r2SCAN on HSE06 geometries gives B on Si's site next to N on O's site in HfSiO4 (I41/amd) (charge -1, spin 1/2, about Cs symmetry) a net unpaired spin on all boron atoms combined of 0.00 electrons, a net unpaired spin on all hafnium atoms combined of 0.00 electrons, a net unpaired spin on all nitrogen atoms combined of 0.86 electrons, a net unpaired spin on all oxygen atoms combined of 0.15 electrons and a net unpaired spin on all silicon atoms combined of 0.00 electrons.

r2SCAN+rVV10 gives the reaction Ga-O + NH3 → Ga-NH2 + H-O of one molecule with one Ga-O bond in a-Ga2O3 (at one 1.84 Å bond picked as typical, with the attacked Ga bonded to 4 O, and the leaving O to 3 Ga at angles of 114° and 114° to the bond) (remark: this method missed its lab check on reaction energies; a learned potential made the glass; other bonds change too; the search is unsure in glasses with a metal; the attacked bond doesn't fully break; includes a lasting rearrangement of the glass) a G(products) − G(reactants) at 25 °C with each gas at 1 bar of 1.63 eV, a G(products) − G(reactants) at 400 °C with each gas at 1 bar of 2.29 eV and a G(products) − G(reactants) at 900 °C with each gas at 1 bar of 3.12 eV.

RPBE//rev-vdW-DF2 predicts that the reaction Rh(acac)(CO)2* → Rh(CH3C(O)CHC(CH2)O)(CO)2* + H* on Rh(111) precovered with 11.4 Al per nm² (1.57 nm² cell, acac: acetylacetonate) (remark: the layer has a lower arrangement that the search missed; the surface itself rearranges; the search may have missed a lower arrangement of the layer; further bonds break past the saddle) has an apparent activation energy relative to the gas-phase reactant of -1.00 eV.

transition-state theory on rev-vdW-DF2//r2SCAN+rVV10 gives the reaction O-Ti(NMe2)3* + H2O → O-Ti(NMe2)2(OH)* + HNMe2 (co-reactant's ligand exchange; following O-H* + Ti(NMe2)4 → O-Ti(NMe2)3* + HNMe2; the grafted Ti is bonded to two O of the surface) on hydroxylated monoclinic ZrO2(-111), with 4.5 bridging OH per nm² (1.33 nm² cell) (remark: r2SCAN+rVV10 missed its lab check on barriers; a higher saddle may lie on the way; a lower path may exist; the barrier may be largely the molecule's release from another site) a log10 of the reaction rate per free site (s⁻¹) from the gas phase at 1 Torr and 200 °C of -1.4, a log10 of the reaction rate per free site (s⁻¹) from the gas phase at 1 Torr and 300 °C of -0.9, a log10 of the reaction rate per free site (s⁻¹) from the gas phase at 1 Torr and 400 °C of -0.5, a log10 surface reaction rate constant (s⁻¹, from the adsorbed state, 100 °C) of -4.5, a log10 surface reaction rate constant (s⁻¹, from the adsorbed state, 200 °C) of -1.0 and a log10 surface reaction rate constant (s⁻¹, from the adsorbed state, 300 °C) of 1.4.

PBEsol on rescaled r2SCAN geometries predicts that a free-standing (0001) slab, 1.04 nm thick, of Pt2Al3 (P-3m1) (10 atomic layers, both faces Al-terminated and cut 0.97 Å above the next Pt layer, 300 K, current along [11-20]) (remark: not checked against measurements) has a width-normalised Sharvin conductance GSh/W of 6.18 G₀/nm, a Sharvin conductance per unit area of 0.462 ×10¹⁵ S/m², a ballistic G/A as a fraction of the bulk value of 0.952 and a bulk-normalized conductivity (CRTA, same τ as bulk) of 0.931.

r2SCAN+rVV10 predicts that the reaction Ga(C2H5)2* → GaC2H5* + H* + C2H4(g) (β-hydride elimination; the group's β H atom goes to a surface Al atom that is three or more bonds from its site) at two bonded surface atoms (Al-H and As-Ga(C2H5)2) on otherwise uncovered (110) surface of AlAs (1.36 nm² cell) (remark: not checked against measurements) has an Ea of 1.25 eV, a reverse barrier from the adsorbed products of 0.54 eV and an Ea,overall incl. desorption (largest energy increase from any state to a later one) of 1.36 eV.

GGA-PBEsol gives wurtzite GaN with 16.7% Mg and 16.7% Si on the cation sublattice ((0001) film at 0% biaxial strain, one quasi-random Ga32Mg8Si8N48 cell, uniform polarization reversal through the layered hexagonal structure) (remark: the same calculation in r2SCAN+rVV10 missed its lab check; real films switch at far lower fields) an intrinsic Ec from the steepest slope of the path (forward) of 40.4 MV/cm and an ideal coercive field from the steepest point of the switching energy profile, backward of 40.7 MV/cm.

harmonic transition-state theory on rev-vdW-DF2 gives the transfer of one hydrogen atom from adsorbed Mo(NH2)(PF3)4 to the Mo/N-terminated β-Mo2N(001) surface to leave adsorbed Mo(NH)(PF3)4 (remark: this method missed its lab check on barriers) a log10 of the forward rate coefficient in s⁻¹ at 200 °C of 3.2, a log10 of the forward rate coefficient in s⁻¹ at 300 °C of 5.0 and a log10 of the forward rate coefficient in s⁻¹ at 400 °C of 6.2.

PBE0-D3(BJ)//ωB97X-D3(BJ) gives the gas-phase reaction of Zr(N(CH3)2)4 with HCl to form Zr(N(CH3)2)3Cl and HN(CH3)2 (remark: the same calculation in ωB97M-V missed its lab check on transition metals' reaction enthalpies) a heat of reaction ΔH at 298 K of -120.4 kJ/mol.

r2SCAN with semicore states predicts that an O atom (bonded to 1 Ga and 3 Zn at 1.91 to 2.04 Å) in gallium zinc oxide (amorphous, 1 Ga per 2 Zn) (defect-free, quenched sample 5) (remark: such values missed their lab check; a learned potential made the glass) has a C_Q (e²qQ/h) of ¹⁷O of -1.84 MHz.

CCSD(T)//ωB97X-D3(BJ) predicts that the gas-phase addition OsO4 + H2S → OsO3(OH)(SH) (remark: not checked against measurements) has a heat of reaction ΔH at 298 K of 51.5 kJ/mol.

HSE06 hybrid DFT gives the Ge_Al–Sc_Al pair in wurtzite aluminium nitride (charge 0, spin 1/2, about C1 symmetry, nucleus: Sc with 4 N at 2.05 to 2.10 Å, part of the defect, 2.86 Å from the atom with the most spin) (remark: not checked against measurements; this charge is never the stable one) a CQ(⁴⁵Sc) of -12.6 MHz and a ηQ of 0.33.

binary-encounter-Bethe (BEB) theory on G0W0 levels//ωB97X-D3(BJ) gives gaseous RuCl(CO) (name: carbonylchlororuthenium) (remark: not checked against measurements; a ground state's spin is unsure) a Maxwell-averaged electron ionisation rate coefficient ⟨σv⟩ at Te = 2 eV of 4.4e-16 m³/s, a Maxwell-averaged electron ionisation rate coefficient ⟨σv⟩ at Te = 3 eV of 3.3e-15 m³/s, a Maxwell-averaged electron ionisation rate coefficient ⟨σv⟩ at Te = 5 eV of 2e-14 m³/s and a Maxwell-averaged electron ionisation rate coefficient ⟨σv⟩ at Te = 10 eV of 9.3e-14 m³/s.

binary-encounter-Bethe (BEB) theory on G0W0 levels//ωB97X-D3(BJ) predicts that gaseous MnO(OH) (name: hydroxooxomanganese) (remark: not checked against measurements; spin-contaminated) has an electron-impact TICS at 100 eV of 7.47 Å², an electron-impact TICS at 200 eV of 6.59 Å², an electron-impact TICS at 500 eV of 4.27 Å² and an electron-impact TICS at 1000 eV of 2.71 Å².

ωB97X-D3(BJ) predicts that the gas-phase insertion Ti(CH3)2Cp2 + SiCl2 → Ti(SiCl2CH3)(CH3)Cp2 has a Ti···C distance for the cleaved bond in the product of 3.80 Å, a Mayer bond order (MBO) of the cleaved Ti–C bond in the product of 0.00, a length of the newly formed Ti–Si bond in the product of 2.48 Å, a Mayer bond order between the newly bonded Ti and Si atoms in the product of 0.82, a length of the newly formed Si–C bond in the product of 1.87 Å and a Mayer bond order between the newly bonded Si and C atoms in the product of 1.17.

rev-vdW-DF2 gives SiHCl3 adsorbed on a silicon-terminated NbSi2(10-12) slab precovered with 16.9 niobium atoms per nm² (1.53 nm² cell) (remark: this method missed its lab check on clean surfaces; the surface itself rearranges; the layer rearranges into a lower form than its reference; an adsorbed state may be short-lived; it may split as it lands; the layer is metastable) an adsorbate binding energy (negative = attractive) of -0.96 eV.

rev-vdW-DF2 predicts that the reaction RuCp2(g) + 3 Al(C2H5)3(g) → RuAl(s) + 2 AlCp(g) + 6 C2H4(g) + 3 C2H6(g) + 3/2 H2(g) (remark: this method missed its lab check, putting depositions too far uphill) has an E_elec(products) − E_elec(reactants) of 3.29 eV, a reaction free energy at 200 °C with each gas at 1 bar of -2.64 eV, a reaction free energy at 300 °C with each gas at 1 bar of -3.74 eV and a reaction free energy at 400 °C with each gas at 1 bar of -4.82 eV.

HSE06//r2SCAN+rVV10 predicts that H-covered buckled-dimer Si0.5Ge0.5(100)-p(2×2) (1.6 H per nm², starting from the bare surface) (1.23 nm² cell) (remark: one random arrangement of the alloy; r2SCAN+rVV10 missed its lab check on level shifts) has a surface-modification-induced change in vacuum level relative to the electrostatic potential at the slab center of -0.05 eV.

HSE06 hybrid DFT gives F on O's site in amorphous In-Ga-Zn oxide (In:Ga:Zn = 1:3:6) (mean over 4 sites with 3 Zn around the defect's anion) (remark: a learned potential made the glass; not checked against measurements; a lower hop is often missed; one hop doesn't show how mobile it is) a minimum migration barrier for a single F hop in the +1 charge state of 1.52 eV.

r2SCAN+rVV10 predicts that the ligand transfer F* + HI → I* + HF, which hands I to a top Al atom (originally bonded to 4 F and 2 O) on amorphous AlOF (1.39 nm² cell) (remark: this method missed its lab check on barriers; a higher saddle may lie on the way; a lower path may exist; one site of one small amorphous model; the barrier may be largely the molecule's release from another site; the starting site has a lower form) has an intrinsic barrier from the adsorbed state of 1.02 eV, an energy of the transition state relative to the isolated reactants of 0.32 eV, a reverse barrier from the adsorbed products of 0.00 eV and an Ea,overall (largest rise from any state to a later one, incl. desorption) of 1.22 eV.

GGA-PBEsol predicts that the band of the bend of OH bonded to Hf and Si (one mode per cell) at the reacting site before the step O-HfBr3* + NH3 → O-HfBr2(NH2)* + HBr (earlier: HfBr4 binds at O-H and loses Br as HBr) on α-cristobalite SiO2(101) surface with 4.9 single silanol groups per nm² (1.6 nm² cell) (remark: not checked against measurements; rough, from few k-points) has an IIR per cell (in-plane, x + y) of 90 km/mol.

DD-PBE0 on r2SCAN geometries predicts that interstitial Ni in amorphous Nb2O5 (mean over cells' lowest sites) (remark: not checked against measurements; a learned potential made the glass; charge or spin leaves the guest in some cells) has a (2+/+) defect level above the top of the valence band of 3.73 eV.

r2SCAN-D4//ωB97X-D3(BJ) gives the homogeneous gas reaction in which WOF4 and SiH2I2 swap ligands to yield WOF3I and SiH2FI (remark: not checked against measurements) a ΔH‡(298 K) relative to separated reactants on the singlet surface of 51.8 kJ/mol.

r2SCAN meta-GGA predicts that wurtzite ZnO with Zr on 2.08% of the cation sites and compensating vacancies on 2.08% of the cation sites (stress-free, one quasi-random Zn46ZrO48 cell, single domain) (remark: not checked against measurements) has a piezoelectric coefficient e33 of 1.38 C/m², a piezoelectric coefficient e31 of -0.59 C/m², a piezoelectric coefficient e15 of -0.46 C/m² and an e31,f of -1.32 C/m².

RPBE ΔSCF on r2SCAN+rVV10 geometries predicts that an N atom (bonded to H, C and Si, and to Cu of the surface) of intact adsorbed SiH2(NHtBu)2 on uncovered (111) face of copper (coverage 0.67 per nm²) (remark: its lab check passed, but had no case like this) has a N 1s core-level binding energy relative to EF (calibrated against one experimental peak) of 398.56 eV.

rev-vdW-DF2 predicts that the band of the bend of OH bonded to Hf (one mode per cell) at the reacting site after the step O-H* + O-Hf(OH)3* → (O)2Hf(OH)2* + H2O (earlier: HfCl4 binds at O-H and loses Cl as HCl, then H2O replaces the grafted group's Cl with OH, releasing HCl (three times)) on OH-terminated α-Al2O3(0001) with 15.3 bridging OH nm⁻² (1.4 nm² cell) (remark: such values missed their lab check in r2SCAN+rVV10; the product may have lower forms) has a harmonic vibrational wavenumber ν̃ of 454 cm-1.

r2SCAN meta-GGA gives an O atom (bonded to 3 Ga; 2.51 Å from the defect) at an O vacancy holding one H (charge -1; as H on metal; the missing O was bonded to 1 In and 2 Ga; nearest metals Ga at 1.6 Å, In at 1.7 Å, Ga at 2.2 Å, Ga at 3.3 Å and In at 3.4 Å) in indium gallium oxide (amorphous, 1 In per 5 Ga) (remark: such values missed their lab check; a learned potential made the glass; metals trap two of the electrons, and in HSE06 such forms are almost never as stable as charge +1; includes a lasting rearrangement of the glass) a C_Q (e²qQ/h) of ¹⁷O of 4.12 MHz and an asymmetry parameter η of the electric field gradient tensor of 0.77.

HISS gives O_i point defect near the interface of a-Hf0.5Zr0.5O2 on a-SiO2 (5.8 Å into the amorphous Hf0.5Zr0.5O2 from interface 2, bonded to 2 O at charge +2, bonded to 1 Hf + 2 Zr at charge -2) (remark: one site in one model; the defect moves or rebonds away from this site; not converged with the cell's size; its depth differs with its charge; the same calculation in HSE06 missed its lab check) an effective correlation energy U for defect charge q = -1 of -1.43 eV.

binary-encounter-Bethe (BEB) theory on G0W0 levels//ωB97X-D3(BJ) predicts that gaseous PClBr2 (name: dibromochlorophosphine) (remark: this method missed its lab check) has a peak value of the total electron ionisation cross-section Q_ion of 15.3 Å².

r2SCAN meta-GGA gives a free-standing (010) slab, 0.4 nm thick, of Ru2Si (Pnma) (2 atomic layers, 300 K, current along [100]) (remark: not checked against measurements; very sensitive to the Fermi level) a width-normalised Sharvin conductance GSh/W of 1.50 G₀/nm, a Sharvin conductance per unit area of 0.290 ×10¹⁵ S/m², a ballistic G/A as a fraction of the bulk value of 0.578 and a bulk-normalized conductivity (CRTA, same τ as bulk) of 0.689.

GGA-PBEsol gives the band of the bend of OH bonded to Ga and In (mixed with the bend of OH bonded to two Zn; the 3rd highest in wavenumber of 4 such; one mode per cell) at the reacting site before the step O-H* + MoO2Cl2 → O-MoO2Cl* + HCl on amorphous InGaZnO4 surface carrying 6.9 × 10¹⁴ OH/cm² (1.2 nm² cell) (remark: not checked against measurements; one small patch, and a learned potential made the glass) a surface-normal component of the infrared intensity per cell of 0.7 km/mol.

DD-r2SCAN gives the Si_Hf–W_Hf pair in baddeleyite-type hafnium(IV) oxide (net spin 0 μB at charge +2 and 1 μB at charge +1) (remark: the host also self-traps holes; such values missed their lab check) a vertical PL energy, valence band hole captured by the defect at q = +1 of 2.56 eV and a vertical optical transition energy for hole ionization at q = +2 of 4.47 eV.